Calculated properties

| formula | symmetry | case | method | remark | result |
|---|---|---|---|---|---|
| double perovskite DyBa2SbO6 | - | - | HISS | - | density of states within about 0.4 eV of the Fermi energy 0.409 states/eV per atom; electron spin polarization in an energy window around EF -100 %; largest atomic spin magnetic moment 4.924 μ_B |
| D022 Al3Ta | - | La_Ta center, sublattice concentration 1/9 | hybrid DFT (HSE06) | - | density of states within about 0.4 eV of the Fermi energy 0.167 states/eV per atom |
| Ni7PtCo2Fe2 | P4/mmm | Ag_Pt center, sublattice concentration 1/4 | DFT (PBEsol) | - | density of states within about 0.4 eV of the Fermi energy 1.094 states/eV per atom; electron spin polarization in an energy window around EF -42.60 %; total magnetization of the cell 52.02 μ_B; largest atomic spin magnetic moment 2.760 μ_B |
| Al3AgTi2 | R-3m | Si_Al center, sublattice concentration 1/12 | DFT (r2SCAN) | - | density of states within about 0.4 eV of the Fermi energy 0.547 states/eV per atom; electron spin polarization in an energy window around EF -31.72 %; largest atomic spin magnetic moment 0.837 μ_B |
| SrLaPt2P2 | P63/mmc | neutral La-on-Pt antisite, 48-atom cell | SOGGA | - | density of states within about 0.4 eV of the Fermi energy 0.383 states/eV per atom |
| Ga4Pt3IrLa2 | C222 | Si_Ga center (site 3 of 3), sublattice concentration 1/12 | rMS-RPBEl | - | density of states within about 0.4 eV of the Fermi energy 0.545 states/eV per atom |
| AuRhSr2N | P4/mmm | - | DFT (PBEsol) | - | density of states within about 0.4 eV of the Fermi energy 0.377 states/eV per atom |
| InHfMg2 | P4/mmm | W_Hf center, sublattice concentration 1/8 | HSE12s | - | density of states within about 0.4 eV of the Fermi energy 0.346 states/eV per atom |
| MnCrVSi | F-43m | Vac_Cr⁰ center, supercell size: 32 atoms | OFR2 | doubtful | density of states within about 0.4 eV of the Fermi energy 0.522 states/eV per atom; electron spin polarization in an energy window around EF -76.12 %; total magnetization of the cell 15.98 μ_B; largest atomic spin magnetic moment 1.761 μ_B |
| Rh3ScB4 | P63/m | Y_Sc center, sublattice concentration 1/4 | DFT (PBEsol) | - | density of states within about 0.4 eV of the Fermi energy 0.183 states/eV per atom |
| Ni5Ta2 | Ibam | - | hybrid DFT (HSE06) | - | density of states within about 0.4 eV of the Fermi energy 0.573 states/eV per atom |
| Ga2ZnRh4Li | P4/mmm | - | DFT (r2SCAN) | - | density of states within about 0.4 eV of the Fermi energy 0.451 states/eV per atom |